Calculated properties

## BaCaPb [Pnma]
PET-OMat-S (machine-learned potential) results
heat of formation: -0.59 eV per atom

## HfZrS₂Te₂ [Cm], freestanding sheet, 1 layer thick
rVV10 results
heat of formation: -1.15 eV per atom

## NiAuSn₆ [C2/m]
DFT-LDA results
remark: doubtful: it includes the strain energy of another functional's geometry
heat of formation: -0.12 eV per atom

## CoNi₄Al₅ [C2/m]
SCAN+rVV10 results
remark: doubtful: it includes the strain energy of another functional's geometry
heat of formation: -0.75 eV per atom

## Hf₂TiN₂ [C2/m]
r2SCAN+rVV10 results
remark: doubtful: it includes the strain energy of another functional's geometry
heat of formation: -1.75 eV per atom

## Ga₈SeS₇ [Cm]
PET-MAD-S 1.6+D3(BJ) (machine-learned potential) results
heat of formation: -0.82 eV per atom

## hR24-WB3 [R-3m]
DFT (r2SCAN) results
heat of formation: -0.31 eV per atom

## NaLi3Ca4Tl4Sn4 [P-43m]
DFT (PBEsol) results
heat of formation: -0.45 eV per atom

## SrIrO₄ [C2/c]
DFT (r2SCAN) results
heat of formation: -1.55 eV per atom

## Zn₂Ge₂SbP₃ [C2]
hybrid DFT (HSE06) results
heat of formation: -0.18 eV per atom

## BaSrRh₂Co₂Sn₄ [Imma]
PET-OMat-S (machine-learned potential) results
heat of formation: -0.37 eV per atom

## MoPdSe₄ [P2₁/c]
SG4 results
heat of formation: -0.32 eV per atom

## TaCo₅Al₄ [P4/mmm]
BLYP results
remark: doubtful: it includes the strain energy of another functional's geometry
heat of formation: -0.48 eV per atom

## Pt3Si [Pnma]
DFT (PBEsol) results
heat of formation: -0.54 eV per atom
measured: Pt3Si (phase not stated): formation enthalpy -210.9 kJ/mol, or -0.5464 eV/atom

## Zn₂GeSiAs₄ [P1]
AM05 results
remark: doubtful: it includes the strain energy of another functional's geometry
heat of formation: -0.05 eV per atom

## Pt₄Ni₃Pd₃Cu₂ [I4/mmm]
DFT (r2SCAN) results
remark: doubtful
heat of formation: -0.04 eV per atom